Simulation summary

DD-r²SCAN predicts that the (B_Si–As_Si) defect complex in alpha-quartz silicon dioxide (ground-state structure at each charge state q) (remark: the supercell may bias an open shell's anisotropy; not checked against measurements) has a linear strain dependence of the formation energy under in-plane biaxial tension on (001), defect charge +1, Fermi level pinned at the valence band edge of 88 meV/%, a lowest slope of formation energy vs. tensile strain among defect orientations, uniaxial stress along [100], charge +1, Fermi level at the valence band maximum of 26 meV/% and a formation energy change per unit tensile strain under [100] uniaxial stress, highest value over orientations, q = +1, EF at the valence band maximum of 46 meV/%.
HSE06 gives Fe on Al's site in α-Al2O3 [R-3c] (in its lowest form at each charge) (remark: the supercell may bias an open shell's anisotropy; not checked against measurements) a biaxial strain coefficient of the formation energy, (001) plane, tensile strain positive, charge state q = 0 of -116 meV/% and a dE_f/dε (uniaxial stress ∥ [100], tensile ε > 0, q = 0) of -41 meV/%.
r2SCAN gives Al on Zr's site next to a vacancy of O in monoclinic ZrO2 [P21/c] (in its lowest form at each charge) (remark: the supercell may bias an open shell's anisotropy; not checked against measurements) a biaxial strain coefficient of the formation energy, (001) plane, tensile strain positive, charge state q = 0 of 111 meV/% and a dE_f/dε (uniaxial stress ∥ [100], tensile ε > 0, q = 0) of 1 meV/%.
HSE06 gives the (O_N–C_N) defect complex in β-silicon nitride (ground-state structure at each charge state q) (remark: the pair may not be bound; the supercell may bias an open shell's anisotropy; not checked against measurements) a linear strain dependence of the formation energy under in-plane biaxial tension on (001), defect charge +1, Fermi level pinned at the valence band edge of -48 meV/%, a lowest slope of formation energy vs. tensile strain among defect orientations, uniaxial stress along [100], charge +1, Fermi level at the valence band maximum of -30 meV/% and a formation energy change per unit tensile strain under [100] uniaxial stress, highest value over orientations, q = +1, EF at the valence band maximum of 6 meV/%.